Computed values

formula; functional; remark; result
Li2CN2(101)/CaMg2N2(0001) interface; r2SCAN+rVV10 with HSE06 band edges; -; "valence band step from CaMg2N2 to Li2CN2 -2.10 eV; conduction band step from CaMg2N2 to Li2CN2 -0.49 eV"
cubic CdS(110)/InGaP2(100) [zincblende (110)] interface, lattice match 3; r2SCAN+rVV10; this method missed its lab check; "valence band step from InGaP2 to CdS -1.03 eV; conduction band step from InGaP2 to CdS -0.89 eV"
monoclinic Ga2O3(100)/SnO2(101) interface; r2SCAN+rVV10 with HSE06 band edges; -; "valence band step from SnO2 to Ga2O3 0.09 eV; conduction band step from SnO2 to Ga2O3 1.41 eV"
Ba2ZrS4(001)/Lu2O3(100) interface; r2SCAN+rVV10 with HSE06 band edges; -; "valence band step from Lu2O3 to Ba2ZrS4 1.34 eV; conduction band step from Lu2O3 to Ba2ZrS4 -3.02 eV"
CdTe(110)/AgI(110) interface; r2SCAN+rVV10; not checked against measurements; "valence band step from AgI to CdTe 0.09 eV; conduction band step from AgI to CdTe -0.53 eV"
AlSb(110)/ZnSnSb2(110) interface; r2SCAN+rVV10; not checked against measurements; "valence band step from ZnSnSb2 to AlSb -0.53 eV; conduction band step from ZnSnSb2 to AlSb 0.67 eV"
hexagonal CuAlO2(10-10)/RuP2(101) interface; r2SCAN+rVV10 with HSE06 band edges; -; "valence band step from RuP2 to CuAlO2 -1.40 eV; conduction band step from RuP2 to CuAlO2 1.05 eV"
InBr(010)/TiO2(100) (P42/mnm) interface; r2SCAN+rVV10 with HSE06 band edges; -; "valence band step from TiO2 to InBr 3.11 eV; conduction band step from TiO2 to InBr 1.05 eV"